{"compound": "a-In–Ga–Zn–O with cation ratio In:Ga:Zn = 3:2:1", "system": "In atom (neighbours O at 2.11, 2.14, 2.15, 2.16 and 2.18 Å; nearest metal Zn at 3.08 Å; 2.1 Å from the defect) at an O vacancy (charge +1; the missing O was bonded to 2 In and 1 Ga; nearest metals In at 1.8 Å, In at 2.1 Å, Ga at 2.3 Å, In at 3.0 Å and Ga at 3.4 Å)", "method": "LAK on r2SCAN geometries", "remark": "a learned potential made the glass; it may ionize in a larger cell; this form is never the stable one in HSE06", "net s spin on the atom (in its PAW sphere) [electrons]": 0.006, "net p spin on the atom (in its PAW sphere) [electrons]": 0.008, "net d spin on the atom (in its PAW sphere) [electrons]": 0.007}
{"compound": "adsorbate-free Cu(111) surface", "system": "ordered monolayer of the phosphonic acid C10H6F17O3P (R-PO(OH)2 → RPO3* + H2, R = 1H,1H,2H,2H-perfluorodecyl), surface density 2.6 molecules per nm², 1 in each cell", "method": "optB88-vdW on rev-vdW-DF2 geometries", "remark": "not checked against measurements", "reaction energy per molecule (from the uncoated surface and the gas, negative if favourable) [eV]": -1.63}
{"compound": "H at the coincidence interface of Ir(111) with β-Si3N4(0001)", "system": "one solute atom per 1.60 nm², matched at 25:3 surface cells, rotated by 30°, Si3N4 strained by 3.2% and 3.2%", "method": "r2SCAN meta-GGA", "remark": "not checked against measurements; an idealized interface, with no sites tried inside the Si3N4", "free-surface segregation energy from an interstitial site in bulk Ir (negative if bound) (solute on the Ir fracture surface) [eV]": -1.61}
{"compound": "normal-density amorphous SiO2 generated by bond switching", "system": "reaction Si-O + H2O → Si-OH + H-O of one molecule with one Si-O bond, breaking one 1.63 Å bond, chosen for its low saddle-point energy, between an attacked Si with 4 O ligands and a leaving O linking 2 Si at an angle of 130°", "method": "r2SCAN on r2SCAN+rVV10 geometries", "remark": "barely checked against measurements; the glass is a bond-switching model; probably about 0.2 eV too low, to judge by coupled cluster on molecules", "transition-state energy (relative to the free gas and the empty glass) [eV]": 0.53, "activation barrier (from the molecule's lowest state beside the bond) [eV]": 0.64}
{"compound": "perovskite cell of 4 SrTiO3 units with 1 of its strontium atoms replaced by barium", "system": "(001) film at -3% biaxial strain, space group Cmm2", "method": "r2SCAN+rVV10", "remark": "not checked against measurements; for one orientation of the dopants", "strain energy relative to the stress-free cell [meV per formula unit]": 107.3, "mean in-plane stress (positive if tensile) [GPa]": -9.6}
{"compound": "hydroxyl-covered monoclinic HfO2(001) with a bridging OH density of 7.6 × 10¹⁴ cm⁻²", "system": "N atom (in C9H24HfN3; bonded to 2 C and Hf, and to Hf of the surface) of the adsorbed product of the step O-H* + Hf(NEtMe)4 → O-Hf(NEtMe)3* + HNEtMe, coverage 0.95 × 10¹⁴ cm⁻²", "method": "r2SCAN on r2SCAN+rVV10 geometries", "remark": "the product may have lower forms", "Bader charge of N (ground state) [e]": -1.29, "Bader charge of N (with the core hole, counting its charge) [e]": -1.21, "adsorbate's gain of Bader electrons with the core hole (which overstates the charge transfer)": 0.20}
{"compound": "H2O precursor or reactant on an unpassivated β-Ga2O3(010) surface", "system": "not dissociated, surface concentration 0.73E14 cm-2", "method": "RPBE-D3//r2SCAN+rVV10", "remark": "the surface is metastable, as it has a lower form", "adsorption energy (negative if bound) [eV]": -1.33}
{"compound": "a Si dangling bond (backed by three N) near the interface of Si3N4 on the polar faces of GaN", "system": "5.1 Å into the amorphous Si3N4 from interface 2, the N face, (000-1), of GaN against Si3N4, total charge 0, reaction: Si-H + H′2 → Si-H′ + HH′", "method": "r2SCAN+rVV10 + transition-state theory with a kT/h prefactor", "remark": "one path at one site in one model; a route with other bond changes is lower; not checked against measurements", "log10 of the zero-point-corrected forward rate per second (at 125 °C)": -19.4, "log10 of the zero-point-corrected forward rate per second (at 400 °C)": -6.0, "log10 of the zero-point-corrected reverse rate per second (at 125 °C)": -19.4, "log10 of the zero-point-corrected reverse rate per second (at 400 °C)": -6.0}
{"compound": "H_i defect in amorphous In-Ga-Zn oxide, cation ratio In:Ga:Zn = 3:1:1", "system": "sample mean, E_F at the conduction-band edge, referenced to ½H2", "method": "HISS", "remark": "a learned potential made the glass; the activation energy is too high, to judge by measurements", "lowest formation energy plus long-range migration barrier (charge +1) [eV]": 0.42}
{"compound": "Si(100)-(2×1) with one OH and one H coadsorbed on each dimer in a non-alternating arrangement along the row", "system": "C atom (bonded to 3 H and Al; one of 3 alike) of intact adsorbed AlMe3, coverage 0.85 × 10¹⁴ cm⁻²", "method": "r2SCAN ΔSCF on r2SCAN+rVV10 geometries", "remark": "its lab check passed, but had no case like this; at best metastable, as a reacted form is lower", "core-level C 1s binding energy (from the vacuum level of the adsorbate-free surface, calibrated to one measured line) [eV]": 287.17}
{"compound": "a-InGaZnO4 model prepared by cooling at 270 K/ps", "system": "Zn atom (bonded to 4 O; 3.16 Å from the defect) at interstitial H (charge -1; as a hydroxyl; nearest metals Zn at 2.4 Å, Zn at 2.5 Å, Ga at 2.5 Å, Zn at 2.9 Å and Zn at 3.1 Å)", "method": "r2SCAN meta-GGA", "remark": "not checked against measurements; a learned potential made the glass; metals trap two of the electrons, and in HSE06 such forms are almost never as stable as charge +1; without the cell's charged background, about 0.2 eV higher per unit of positive charge; with the core hole its sign may differ", "initial-state Zn 1s binding-energy shift (relative to its element's mean in the defect-free film) [eV]": -0.14, "initial-state Zn 1s binding-energy shift (relative to the same atom without the defect) [eV]": 0.15}
{"compound": "substrate-free ZrO2 film 8 cation layers thick, cut parallel to the (-111) plane of the monoclinic P21/c crystal", "system": "bare slab, in-plane cell relaxed, areas from the unrelaxed cell", "method": "r2SCAN+rVV10", "remark": "the same calculation in HSE06 missed its lab check; the k-mesh can miss a band edge", "ionisation energy (from the bulk band edge, mean of both faces) [eV]": 7.17}
{"compound": "SiO2 layer on the (001) surface of germanium", "system": "O atom (bonded to 2 Si at 1.61 to 1.63 Å with an angle of 131°; 1.1 Å into the amorphous SiO2 from the interface) in a stack", "method": "HSE06 ΔSCF", "remark": "atoms' shifts narrowly missed their lab check; one small model of the interface", "core-level O 1s binding-energy shift (relative to the mean line inside the amorphous SiO2) [eV]": -0.53}
{"compound": "amorphous Ta2O5 between TiN(001) electrodes with 5.2 more O per nm²", "system": "model's 22 O atoms bonded to three Ta in the amorphous Ta2O5 in a stack", "method": "PBEsol on r2SCAN geometries", "remark": "atoms' shifts narrowly missed their lab check; one small model of the interface; the shift's zero is unsure by a few tenths of an eV", "mean initial-state O 1s binding-energy shift (relative to the mean line 3 to 5.5 Å from the metal in the amorphous Ta2O5) [eV]": 0.07, "lowest initial-state O 1s binding-energy shift (relative to the mean line 3 to 5.5 Å from the metal in the amorphous Ta2O5) [eV]": -0.31, "highest initial-state O 1s binding-energy shift (relative to the mean line 3 to 5.5 Å from the metal in the amorphous Ta2O5) [eV]": 0.34}
{"compound": "B + C system (two neutral atoms in free space)", "system": "energies in the center-of-mass system, classical scattering by the repulsive branch of the lowest state identified", "method": "scalar-relativistic CCSD(T)", "remark": "not checked against measurements; less sure, as one determinant describes the pair poorly", "momentum-transfer cross section (at 100 eV) [Å²]": 1.06, "momentum-transfer cross section (at 300 eV) [Å²]": 0.451, "momentum-transfer cross section (at 1000 eV) [Å²]": 0.156, "momentum-transfer cross section (at 3000 eV) [Å²]": 0.0470}
{"compound": "cyclo[CH(O)CHCH2CH2CHCH] adsorbed on Ir(111)", "method": "r2SCAN+rVV10//rev-vdW-DF2", "remark": "the same calculation in rev-vdW-DF2 missed its lab check", "formation energy (against H2O(g), CH4(g) and H2(g)) [eV]": 5.42}